Calculated properties

With r2SCAN meta-GGA, we obtain for Fe1 Re2 (space group I4/mmm, #139) (no spin) a calculated energy band gap of 0.00 eV.
Calculations on Ca2C3H3IBr3 (space group P-3, #147) with HSE06 hybrid DFT yield a calculated energy band gap of 2.92 eV.
With HSE06 hybrid DFT, we obtain for Ge1 O5 Sr1 Zr1 (space group C2/c, #15) a calculated energy band gap of 5.49 eV.
Calculations on Ba4 O12 Ti1 Zr3 (space group P4/mmm, #123) with HSE06 hybrid DFT yield a calculated energy band gap of 3.33 eV.
With r2SCAN meta-GGA, we obtain for Li4YbZn (space group P-6m2) a calculated energy band gap of 0.00 eV.
With r2SCAN meta-GGA, we obtain for CoTi3V4S14 (space group P3) a calculated energy band gap of 0.00 eV.
Calculations on Cu24PaAs7S32 (space group P-42m) with r2SCANh yield a calculated energy band gap of 0.78 eV.
Calculations on Be3 Mg1 S4 (space group Pmn2_1, #31) with DD-RSH-CAM yield a calculated energy band gap of 5.68 eV.